Computed values

We ran AMSET without the carriers' screening of phonons (r2SCAN's bands fitted to HSE06's, with spin-orbit coupling) on AgGaTe2 in #122 (temperature: 600, bands: hse06, carriers: electrons, doping: 19) and found that its Fröhlich scattering fraction for electrons in the impurity-free crystal at 600 K is 90 %, its Fröhlich scattering rate for electrons in the pristine material at 600 K is 24.6 per ps, its electron conductivity σn at 600 K (10¹⁹ electrons/cm³, AMSET) is 436 S/cm and its AMSET thermopower at n = 10¹⁹ cm⁻³ and T = 600 K is -126 μV/K. We ran AMSET without the carriers' screening of phonons (r2SCAN's bands fitted to HSE06's, with spin-orbit coupling) on Ge2Te3 in P1 and found that its Fröhlich scattering fraction for electrons in the impurity-free crystal at 600 K is 89 %, its best-to-worst-axis S²σ ratio at 600 K from AMSET, at the electron concentration that maximizes the best-axis S²σ is 3.6, its maximum n-type power factor along the best axis at 600 K (AMSET) is 13.0 μW/(cm K²), its electron conductivity σn at 600 K (10¹⁹ electrons/cm³, AMSET) is 12 S/cm and its μe (n = 10¹⁹ cm⁻³, 600 K, AMSET) is 8 cm2/V·s. When CdSbAs in #24 (temperature: 600, bands: hse06, carriers: electrons, doping: 19) is calculated with AMSET without the carriers' screening of phonons (r2SCAN's bands fitted to HSE06's, with spin-orbit coupling), the Fröhlich scattering fraction for electrons in the impurity-free crystal at 600 K is 90 %, the Fröhlich scattering rate for electrons in the pristine material at 600 K is 55.1 per ps, the electron conductivity σn at 600 K (10¹⁹ electrons/cm³, AMSET) is 224 S/cm and the AMSET thermopower at n = 10¹⁹ cm⁻³ and T = 600 K is -224 μV/K. When Sr3LaBi3 in #9 is calculated with AMSET without the carriers' screening of phonons (r2SCAN's bands fitted to HSE06's, with spin-orbit coupling), the Fröhlich scattering fraction for electrons in the impurity-free crystal at 600 K is 94 %, the best-to-worst-axis S²σ ratio at 600 K from AMSET, at the electron concentration that maximizes the best-axis S²σ is 1.4, the maximum n-type power factor along the best axis at 600 K (AMSET) is 10.2 μW/(cm K²), the electron conductivity σn at 600 K (10¹⁹ electrons/cm³, AMSET) is 7 S/cm and the μe (n = 10¹⁹ cm⁻³, 600 K, AMSET) is 4 cm2/V·s. We ran AMSET without the carriers' screening of phonons (r2SCAN's bands fitted to HSE06's, with spin-orbit coupling) on SrPb4Se5 in R-3m and found that its Fröhlich scattering fraction for electrons in the impurity-free crystal at 600 K is 98 %, its best-to-worst-axis S²σ ratio at 600 K from AMSET, at the electron concentration that maximizes the best-axis S²σ is 481.8, its maximum n-type power factor along the best axis at 600 K (AMSET) is 4.3 μW/(cm K²), its electron conductivity σn at 600 K (10¹⁹ electrons/cm³, AMSET) is 81 S/cm and its μe (n = 10¹⁹ cm⁻³, 600 K, AMSET) is 51 cm2/V·s. We ran AMSET without the carriers' screening of phonons (r2SCAN's bands fitted to HSE06's, with spin-orbit coupling) on In2GaAlSiTe4 in #1 (temperature: 600, bands: hse06, carriers: electrons, doping: 19) and found that its Fröhlich scattering fraction for electrons in the impurity-free crystal at 600 K is 82 %, its Fröhlich scattering rate for electrons in the pristine material at 600 K is 61.1 per ps, its electron conductivity σn at 600 K (10¹⁹ electrons/cm³, AMSET) is 84 S/cm and its AMSET thermopower at n = 10¹⁹ cm⁻³ and T = 600 K is -414 μV/K. When Au2SbAsTe2 in Cc (temperature: 600, bands: hse06, carriers: electrons, doping: 19) is calculated with AMSET without the carriers' screening of phonons (r2SCAN's bands fitted to HSE06's, with spin-orbit coupling), the Fröhlich scattering fraction for electrons in the impurity-free crystal at 600 K is 76 %, the Fröhlich scattering rate for electrons in the pristine material at 600 K is 9.3 per ps, the electron conductivity σn at 600 K (10¹⁹ electrons/cm³, AMSET) is 695 S/cm and the AMSET thermopower at n = 10¹⁹ cm⁻³ and T = 600 K is -344 μV/K. When Cu3Hg2Ga3Ge4Te16 in #81 is calculated with AMSET without the carriers' screening of phonons (r2SCAN's bands fitted to HSE06's, with spin-orbit coupling), the Fröhlich scattering fraction for electrons in the impurity-free crystal at 600 K is 96 %, the best-to-worst-axis S²σ ratio at 600 K from AMSET, at the electron concentration that maximizes the best-axis S²σ is 17.4, the maximum n-type power factor along the best axis at 600 K (AMSET) is 18.2 μW/(cm K²), the electron conductivity σn at 600 K (10¹⁹ electrons/cm³, AMSET) is 36 S/cm and the μe (n = 10¹⁹ cm⁻³, 600 K, AMSET) is 22 cm2/V·s. We ran AMSET without the carriers' screening of phonons (r2SCAN's bands fitted to HSE06's, with spin-orbit coupling) on In4Ga4GeSiTe8 in #81 (temperature: 600, bands: hse06, carriers: electrons, doping: 19) and found that its Fröhlich scattering fraction for electrons in the impurity-free crystal at 600 K is 94 %, its Fröhlich scattering rate for electrons in the pristine material at 600 K is 37.2 per ps, its electron conductivity σn at 600 K (10¹⁹ electrons/cm³, AMSET) is 230 S/cm and its AMSET thermopower at n = 10¹⁹ cm⁻³ and T = 600 K is -231 μV/K. When AgCdInS3 in #8 is calculated with AMSET without the carriers' screening of phonons (r2SCAN's bands fitted to HSE06's, with spin-orbit coupling), the Fröhlich scattering fraction for electrons in the impurity-free crystal at 600 K is 93 %, the best-to-worst-axis S²σ ratio at 600 K from AMSET, at the electron concentration that maximizes the best-axis S²σ is 1.1, the maximum n-type power factor along the best axis at 600 K (AMSET) is 4.4 μW/(cm K²), the electron conductivity σn at 600 K (10¹⁹ electrons/cm³, AMSET) is 125 S/cm and the μe (n = 10¹⁹ cm⁻³, 600 K, AMSET) is 78 cm2/V·s. We ran r2SCAN on SbAsTe3 in #12 (temperature: 600, carriers: electrons, doping: 19) and found that its Fröhlich scattering fraction for electrons in the impurity-free crystal at 600 K is 85 %, its Fröhlich scattering rate for electrons in the pristine material at 600 K is 59.6 per ps, its electron conductivity σn at 600 K (10¹⁹ electrons/cm³, AMSET) is 224 S/cm, its conduction-band deformation potential is 2.4 eV and its clamped-ion permittivity ε∞ used for AMSET transport calculations is 33.8. We ran AMSET without the carriers' screening of phonons (r2SCAN's bands fitted to HSE06's, with spin-orbit coupling) on BaSe2 in #20 (temperature: 600, bands: hse06, carriers: electrons, doping: 19) and found that its Fröhlich scattering fraction for electrons in the impurity-free crystal at 600 K is 87 %, its Fröhlich scattering rate for electrons in the pristine material at 600 K is 253.3 per ps, its electron conductivity σn at 600 K (10¹⁹ electrons/cm³, AMSET) is 28 S/cm and its AMSET thermopower at n = 10¹⁹ cm⁻³ and T = 600 K is -498 μV/K.